Calculated properties

We ran PBE+D3(BJ) on CdHgH2F2 (space group Cmmm) and found that its DOS within ~0.2 eV of E_F is 0.116 states/eV per atom. We ran optB88-vdW on Ta₂Nb₂AsP₃ (space group Cm) (ε_biax = -2.4% in the (010) plane) (remark: doubtful) and found that its DOS within ~0.2 eV of E_F is 0.117 states/eV per atom. When CoCuAl₂ (space group R3m) is calculated with PBE, the DOS within ~0.2 eV of E_F is 0.750 states/eV per atom, the spin polarization P close to the Fermi level is -46.35 %, the isotropically averaged Drude plasma energy is 5.469 eV, the unscreened plasma energy in the basal plane is 5.435 eV, the Drude ħω_p (c-axis component) is 5.536 eV and the directionally averaged resistivity–mean free path product is 9.413 10⁻¹⁶ Ω m². We ran r2SCAN on NbWSi₄ (space group C2/m) (-3% (001) biaxial strain, out-of-plane dimension fixed) and found that its DOS within ~0.2 eV of E_F is 0.243 states/eV per atom, its E_strained − E_unstrained is 44.69 meV atom⁻¹ and its mean biaxial stress (tension positive) is -18.05 GPa. When FeB-type YNi (space group Pnma) (at 5 GPa) is calculated with WC, the DOS within ~0.2 eV of E_F is 0.709 states/eV per atom. We ran WC on YAl₂Ge₂ (space group P-3m1) and found that its DOS within ~0.2 eV of E_F is 0.311 states/eV per atom. We ran PBEsol on Ta2Nb2CN3 (space group Cm) (+3% uniaxial strain along [100]) and found that its DOS within ~0.2 eV of E_F is 0.330 states/eV per atom. We ran r2SCAN on AgCuO₄ (space group Amm2) and found that its DOS within ~0.2 eV of E_F is 0.666 states/eV per atom. When RuCoAl₂ (space group P4/mmm) (at a pressure of 3 GPa) is calculated with PW91, the DOS within ~0.2 eV of E_F is 0.514 states/eV per atom and the average band velocity magnitude at E_F is 4.195 10⁵ m/s. We ran PBE on Ni₂AlAs (space group Pmn2₁) (+1.6% (001) biaxial strain, out-of-plane dimension fixed) and found that its DOS within ~0.2 eV of E_F is 0.329 states/eV per atom, its E_strained − E_unstrained is 6.351 meV atom⁻¹ and its mean biaxial stress (tension positive) is 4.641 GPa. We ran PBE on ZrTaNb₂N₄ (space group P3m1) and found that its DOS within ~0.2 eV of E_F is 0.214 states/eV per atom. When HfNbCN (space group P4/mmm) (ε_biax = +0.5% in the (001) plane) is calculated with PBEsol, the DOS within ~0.2 eV of E_F is 0.350 states/eV per atom, the average band velocity magnitude at E_F is 8.019 10⁵ m/s, the E_strained − E_unstrained is 1.222 meV atom⁻¹ and the mean biaxial stress (tension positive) is 3.630 GPa. We ran PBE on α-stannous oxide (space group P4/nmm) and found that its DOS within ~0.2 eV of E_F is 0.038 states/eV per atom. When ZrMoPd₆ (space group Pmm2) is calculated with PBE, the DOS within ~0.2 eV of E_F is 0.701 states/eV per atom. When MgCdCu2O4 (space group P3m1) is calculated with PBEsol, the DOS within ~0.2 eV of E_F is 0.487 states/eV per atom, the spin polarization P close to the Fermi level is 38.04 % and the maximum local spin moment is 0.233 Bohr magnetons. We ran PBE on IrPt3Si4 (space group Pm) and found that its DOS within ~0.2 eV of E_F is 0.244 states/eV per atom, its G_VRH is 79.23 GPa, its Young's modulus (Voigt–Reuss–Hill average) is 208.6 GPa, its ν_VRH is 0.317, its polycrystalline longitudinal sound velocity is 4.911 km/s and its transverse acoustic velocity v_T in polycrystalline form is 2.544 km/s.